Q: What does rSCAN give for rhombohedral Sc₂SbTe (R3m, #160)?
A: The formation energy from the elements is -1.2 eV per atom.